First-principles data

palladium (Fm3̄m), S hopping between interstitial positions, at the highest saddle for diffusion in three dimensions, S next to 4 Pd | r²SCAN (remark: run without spin, though r2SCAN would give the crystal moments) | shortest S-Pd distance: 2.08 Å | distance of S from the nearest ideal Pd site: 1.60 Å | length of S's hop: 1.69 Å